Computed values

We ran DFT (r2SCAN) on the (11-20) surface of CdHg3S2Te2 in R3m (10.9 Å film) and found that its average nearest-neighbor distance ⟨dNN⟩ is 2.627 Å, its vertical distance between the film's topmost and bottommost nuclei is 9.922 Å and its shortest interatomic contact is 2.479 Å. When a neutral Ru-on-Sc antisite in IrRuScTa in F4̄3m, no. 216 (supercell size: 32 atoms, reference: pure elements) is calculated with DFT (r2SCAN), the E_f is 1.6 eV. When the (100) surface of Co4PtNi8 in C2/m (3.9 Å film) is calculated with DFT (r2SCAN), the average nearest-neighbor distance ⟨dNN⟩ is 2.371 Å, the vertical distance between the film's topmost and bottommost nuclei is 3.376 Å and the shortest interatomic contact is 2.267 Å. We ran hybrid DFT (HSE06) on Ge-site In in GeO₂ in Ama2, no. 40 (site fraction 1/12) and found that its calculated largest gap near EF is 3.007 eV, its calculated energy of the lowest unoccupied state relative to the highest occupied state is 2.021 eV, its net spin magnetisation per cell is 1 Bohr magnetons and its maximum local spin moment is 0.806 Bohr magnetons. As measured, undoped GeO2 (rutile, P42/mnm) has a band gap of 4.68 eV. We ran DFT-PBEsol on CuGa₃P₂Se₂ in P4̄m2, no. 115 and found that its calculated largest gap near EF is 0.435 eV and its calculated energy of the lowest unoccupied state relative to the highest occupied state is 0.435 eV. We ran DFT (r2SCAN) on a neutral La-on-Cu antisite (8-fold site) in Cu₄Ga₆La in P6̄m2, no. 187 (supercell size: 33 atoms, reference: pure elements) and found that its E_f is 2.1 eV. We ran DFT (r2SCAN) on a BaFeLaO₄(100) slab in I4mm, no. 107 (3.8 Å thick film) and found that its average nearest-neighbor distance ⟨dNN⟩ is 2.107 Å, its vertical distance between the film's topmost and bottommost nuclei is 2.924 Å and its shortest interatomic contact is 1.859 Å. When Cu substituting for Ni in NiRhF6 in R-3 (1 in 4) is calculated with DFT-PBEsol, the average DOS within approximately ±0.4 eV of the Fermi level is 0.682 states/eV per atom, the spin polarization P close to the Fermi level is -44.60 %, the net spin magnetisation per cell is 10.93 Bohr magnetons and the maximum local spin moment is 1.744 Bohr magnetons. We ran DFT-PBEsol on a neutral Ru-on-Al antisite (site 4 of 6) in Al₆Cu₂IrRu₃ in P4mm, no. 99 (48-atom supercell) and found that its average DOS within approximately ±0.4 eV of the Fermi level is 0.498 states/eV per atom. When Al₂Sc₃Zn in P4/mmm, no. 123 is calculated with DFT (LDA) (remark: doubtful: it includes the strain energy of another functional's geometry), the heat of formation is -0.5 eV/atom. We ran hybrid DFT (HSE06) on the (100) surface of PdAgF4 in C2/m (14.3 Å film) (remark: doubtful: it includes the strain energy of another functional's geometry) and found that its γ_surf is 0.0 J/m^2. We ran r2SCAN+SOC on the (11-20) surface of Ac2S2Te in P-3m1 (9.7 Å film) and found that its calculated smallest direct gap is 2.341 eV. We ran vdW-DF on a La₂NiY(110) slab in P4mm, no. 99 (7.4 Å thick film) (remark: doubtful: it includes the strain energy of another functional's geometry) and found that its γ_surf is 1.0 J/m^2. When a HgC₄N₂H₄Br₂(100) slab in C2/m, no. 12 (11.9 Å thick film) is calculated with DFT (r2SCAN), the ionization potential is 6.0 eV. We ran PBEsol+D3(BJ) on a Hg₂MgTe₃(010) slab in Cc, no. 9 (6.9 Å thick film) and found that its ionization potential is 5.1 eV. When AgClCoCs₂I₅ in Cm, no. 8 is calculated with DFT (LDA) (remark: doubtful: it includes the strain energy of another functional's geometry), the heat of formation is -1.0 eV/atom. We ran DFT (r2SCAN) on a slab cut parallel to the (001) plane of Au₂Ba₃Ge₄ (~9 Å thick, indexed on the ordered crystal's axes) and found that its work function Φ is 3.2 eV. When a slab cut parallel to the (110) plane of AuMgPdY (thickness ~12 Å, Cu replacing the outermost Au atoms) is calculated with vdW-DF3-opt2, the average DOS within approximately ±0.2 eV of the Fermi level is 0.600 states/eV per atom. We ran hybrid DFT (HSE06) on a neutral B vacancy (site 2 of 2) in InAl2B2As5 in P1 (30-atom cell) and found that its calculated largest gap near EF is 0.454 eV and its calculated energy of the lowest unoccupied state relative to the highest occupied state is 0.000 eV. We ran DFT (r2SCAN) on a CrCuO₃SSr₂(100) slab in P4/nmm, no. 129 (9.7 Å thick film) and found that its γ_surf is 1.0 J/m^2. When a CdMgTe₄Zn₂(112̄0) slab in P3m1, no. 156 (4.4 Å thick film) is calculated with vdW-DF2, the ionization potential is 5.9 eV. We ran DFT-PBEsol on Ti-site Nb in anti-CdI2-type OTi₂ (site fraction 1/18) and found that its average DOS within approximately ±0.4 eV of the Fermi level is 0.438 states/eV per atom. We ran DFT (r2SCAN) on the neutral La vacancy in LaPd₇ in Fm3̄m, no. 225 (32-atom supercell, Pd-rich conditions) and found that its E_f is 1.4 eV. We ran hybrid DFT (HSE06) on a neutral Zr-on-Ga antisite in C₂GaZr₄ in Cmcm, no. 63 (42-atom supercell) and found that its average DOS within approximately ±0.4 eV of the Fermi level is 0.363 states/eV per atom. When a RbSe₂Sm(112̄0) slab in R3̄m, no. 166 (4.3 Å thick film) is calculated with DFT-PBEsol, the average nearest-neighbor distance ⟨dNN⟩ is 2.919 Å, the vertical distance between the film's topmost and bottommost nuclei is 2.524 Å and the shortest interatomic contact is 2.762 Å. When Ca₂PdPt₂Sr₂ in R3m, no. 160 is calculated with HISS+SOC, the average volume per atom is 27 Å³/atom. When the neutral Al vacancy (site 3 of 3) in Al₃As₄Ga₅Sb₄ in Cm, no. 8 (supercell size: 32 atoms, reference: pure elements) is calculated with DFT-PBEsol (remark: doubtful), the E_f is 2.6 eV. We ran PET-OMat-S (machine-learned potential) on Co2PtNi3 in Amm2 and found that its average volume per atom is 12 Å³/atom. When an Al₅Co₂Ni₂Ru(112̄0) slab in Cm, no. 8 (8.1 Å thick film) is calculated with hybrid DFT (HSE06), the work function Φ is 4.8 eV. We ran DFT (r2SCAN) on PdTa₅W₄ in P4/mmm, no. 123 and found that its average volume per atom is 17 Å³/atom. We ran SG4 on the neutral Te vacancy in MgTe in P4₂/mnm, no. 136 (32-atom supercell, Mg-rich conditions) and found that its E_f is 1.8 eV. We ran r2SCAN+D4 on the (10-11) surface of Cu3Si2 in R-3m (9.3 Å film) and found that its average DOS within approximately ±0.2 eV of the Fermi level is 0.291 states/eV per atom.